Simulation summary

With DFT-LDA, we obtain for a slab cut parallel to the (001) plane of MoSi6W2 (about 10 Å thick ({100} on the underlying tetragonal axes), with Nb for the outermost W) a calculated E_gap of 0.00 eV.
Calculations on a neutral native Zn interstitial in CdO2Zn (#156) (36-atom cell) with DFT (PBE) yield a calculated energy gap between occupied and unoccupied states of 0.000 eV.